| formula | case | theory | upward displacement of the MoF after 167.04 fs [Å] | upward displacement of the MoF after 219.34 fs [Å] |
|---|---|---|---|---|
| clean Mo(100) surface after addition of 1.3 F/nm² | recoil ejection of MoF from the surface, 7.926 eV outward recoil normal to the surface applied to all of MoF including shared ligands, one trajectory, 9 Mo-Mo and 1 F-Mo bonds to the surface, Mo 1.69 Å below the highest atom, A = 0.79 nm², T = 0 K | r2SCAN molecular dynamics | 3.50 | 4.01 |